First-principles data

| Crystal | Symmetry | Method | Calculated energy band gap [eV] |
|---|---|---|---|
| Be2Si3CN4 | No. 4 | HSE06 | 5.1 |